{"formula": "Mg2Rh5GeB2", "sg": "P4/mbm", "case": "(100) surface", "xc": "r²SCAN", "surface energy per unit area [J/m2]": 2.04}
{"formula": "bcc selenium(VI) fluoride", "xc": "diffusion Monte Carlo on cohesion (with LDA's fixed nodes, against r²SCAN+rVV10)", "change in cohesive energy on going from DFT to diffusion QMC [eV atom⁻¹]": -0.12}
{"formula": "tetragonal HfInIr2", "sg": "I4/mmm", "xc": "r²SCAN", "ρ [g/cc]": 16.73, "energy above the convex hull of competing phases [meV atom⁻¹]": -9, "E_coh per atom [eV atom⁻¹]": 6.52, "DOS at EF [per eV per atom]": 0.21}
{"formula": "monoclinic LiNb2O5", "sg": "Cc", "xc": "HSE06", "theoretical band gap Eg [eV]": 0.81}
{"formula": "orthorhombic AlGa2N3", "sg": "Cmc21", "xc": "derived from r²SCAN and from AFQMC on cohesion (with the RPA's size correction)", "volume-normalised AFQMC cohesive energy [eV/Å³]": 0.454}
{"formula": "Mg3NiO4", "sg": "Pm-3m", "xc": "r²SCAN+U+rVV10", "theoretical band gap Eg [eV]": 3.91}
{"formula": "Th2OsSn", "sg": "P21/m", "case": "(001) surface", "xc": "r²SCAN+rVV10", "work function Φ [eV]": 2.95}
{"formula": "orthorhombic Ca2Cd3Sn6", "sg": "Cmcm", "case": "(130) surface", "xc": "r²SCAN", "surface energy per unit area [J/m2]": 0.64}
{"formula": "orthorhombic H3NiY", "sg": "Cmcm", "xc": "r²SCAN", "compression modulus [GPa]": 105}
{"formula": "SrCa2(PO4)2", "sg": "R-3m", "xc": "r²SCAN", "ρ [g/cc]": 3.88, "energy above the convex hull of competing phases [meV atom⁻¹]": 21, "E_coh per atom [eV atom⁻¹]": 5.85}
{"formula": "cubic Ca2H6Ru", "sg": "Fm-3m", "xc": "r²SCAN", "compression modulus [GPa]": 61}
{"formula": "LaAsS3", "sg": "Pna21", "xc": "the RPA on the bulk modulus (on r²SCAN's orbitals)", "RPA bulk modulus [GPa]": 52.5}
{"formula": "triclinic Br3Cl", "sg": "P-1", "xc": "rev-vdW-DF2", "theoretical band gap Eg [eV]": 1.55}
{"formula": "tetragonal CoMgO2", "sg": "P4/mmm", "xc": "r²SCAN+U", "site magnetic moment (max.) [μB]": 2.57, "magnetic polarization J [T]": 0.00, "energy gain of the FM state over the most stable alternative spin configuration [meV per magnetic atom]": -89}
{"formula": "cubic CuNi2Te4", "sg": "Fd-3m", "xc": "r²SCAN", "ΔEf [eV atom⁻¹]": -0.19}
{"formula": "rock-salt strontium monosulfide", "xc": "HSE06", "theoretical minimum direct band gap [eV]": 3.96, "experiment": "smallest direct gap = 4.83 eV (NaCl type, single crystal, 2 K, direct gap at X point)"}